Calculated properties

Calculations on a (010) film of WIrRh (about 9 Å thick (on the ordered crystal's own axes)) with HSE06 hybrid DFT yield a work function Φ of 5.16 eV.

With r²SCAN+SOC, we obtain for a V_H^{×} center (14-fold site) in EuMg2H6 (P4/mmm) (36-atom cell) (remark: doubtful) a M_tot per cell of 28.91 Bohr magnetons.